DFT results

diamond cubic Si (Fd-3m), B on Si's site next to interstitial Fe, charge 0, spin 3/2, about C3v symmetry, nucleus: Si with 1 B at 2.13 Å, 3 Si at 2.37 to 2.47 Å and 1 Fe at 2.56 Å, 2.56 Å from the atom with the most spin, mean of 3 alike by DD-PBE0 on HSE06 geometries => ∫(ρ↑ − ρ↓) dV over the atom's Voronoi cell 0.017 electrons